First-principles data

We ran r²SCAN ΔSCF on a metal with a share of the trapped electrons at interstitial H (charge -1; with two electrons trapped on metals) in amorphous In-Ga-Zn oxide (In:Ga:Zn = 1:1:2) (remark: not checked against measurements; a learned potential made the glass; some sites may ionize in a larger cell; most sites include a lasting rearrangement of the glass; most sites are probably less stable than at charge +1) and found that its Zn 2p ΔBE spread (1σ over the 11 selected sites that are Zn) is 0.28 eV.